Simulation summary

hybrid DFT (HSE06) gives neutral Si_Sn (site 5 of 6) in Sn6GeSi5 (Pm) (24-atom cell, from the pure elements) (remark: doubtful: it includes the strain energy of another functional's geometry) a formation energy E_f of 0.1 eV.
r2SCAN+D4 predicts that an atomically thin sheet of BiSbSe3 (Pmn21) (1 layer) (remark: doubtful) has a direction-averaged hole mass mh (harmonic mean) of 0.582 m₀.
HISS predicts that IrCuZn6 (Pmm2) has a mean density of states in a window of roughly ±0.4 eV centred on EF of 0.226 states/eV per atom.
DFT (PBEsol) predicts that a neutral P vacancy (next to 4 Al) in GaAl2P3 (P63mc) (36-atom cell, from the pure elements) has a formation energy E_f of 4.0 eV.
hybrid DFT (HSE06) gives Te_S in Na2K2SSe (P4mm) (1 in 4) (remark: doubtful: it includes the strain energy of another functional's geometry) a substitution energy of 0.3 eV.
DFT (PBEsol) predicts that the (001) surface of HfW2TiO8 (hafnium tungsten titanium oxide) (Immm) (6.9 Å film) has an E_vac − EF of 5.2 eV.
hybrid DFT (HSE06) gives Gd_Ba in cubic barium stannate (12.5% Gd) (remark: doubtful) a total spin magnetic moment of the cell of 7 μ_B and a maximum spin magnetic moment on a single atom of 6.858 μ_B.
rigid-ion Morse (force field) gives the (100) surface of zinc silicate (I-42m) (9.4 Å film) a specific surface energy of 1.2 J/m^2.
hybrid DFT (HSE06) gives the (110) surface of Au2GaSb (I-42d) (11.2 Å film) a mean density of states in a window of roughly ±0.2 eV centred on EF of 0.326 states/eV per atom.
DFT (PBEsol) gives Zr2Ti2CrN5 (zirconium titanium chromium nitride) (I4mm) (remark: not the ground state) a formation energy of -1.6 eV atom⁻¹.
DFT (LDA) predicts that the (10-10) surface of PtAg5 (P-62m) (8.5 Å film) has an E_vac − EF of 4.5 eV.
AM05 predicts that Bi_W (site 1 of 2) in TaW2MoP4 (tantalum tungsten molybdenum phosphide) (P3m1) (1 in 8) has a mean density of states in a window of roughly ±0.4 eV centred on EF of 0.403 states/eV per atom.